First-principles data

With optB86b-vdW, we obtain for triclinic Mg4Hg2Te3S3 [#1] a calculated smallest direct gap of 1.040 eV.